- methylated a-SiO2 representing SiOCH, with surface densities of 2.8 nm⁻² for Si-CH3 and 1.4 nm⁻² for OH, reaction O-H* + CoCp(CO)2 → O-Co(CO)2* + CpH (CoCp(CO)2 = dicarbonyl(cyclopentadienyl)cobalt), 1.45 nm² periodic slab, gas held at 10 Pa: transition-state theory on rev-vdW-DF2//r2SCAN+rVV10 (remark: this method missed its lab check on sticking probabilities; a structure isn't fully relaxed; one patch of a glass that a learned potential made; the slab may have a lower form) log10 of the net rate per site in s⁻¹, ignoring competing reactions (150 °C) -14.0, log10 of the net rate per site in s⁻¹, ignoring competing reactions (250 °C) -11.4, log10 of the net rate per site in s⁻¹, ignoring competing reactions (350 °C) -9.6, log10 of the net rate per site in s⁻¹, ignoring competing reactions (450 °C) -8.4
- clean (0001) facet of Ru, reaction Hf(NMe2)4 → Hf(NMe2)3* + NMe2* (Hf(NMe2)4 = tetrakis(dimethylamido)hafnium) at a full inhibitor layer of acetic acid (bound by AcOH → C2H3O2* + ½ H2; 7.6 per nm²), less one molecule per cell,, 1.57 nm² periodic slab, gas held at 10 Pa: transition-state theory on r2SCAN+rVV10 (remark: not checked against measurements; a surface atom is drawn up, over an unknown barrier; from a constrained structure, not a true saddle; the final products' energy is unknown; with estimated vibrations) log10 of the net rate per site in s⁻¹, ignoring competing reactions (150 °C) -56.1, log10 of the net rate per site in s⁻¹, ignoring competing reactions (250 °C) -46.7, log10 of the net rate per site in s⁻¹, ignoring competing reactions (350 °C) -40.2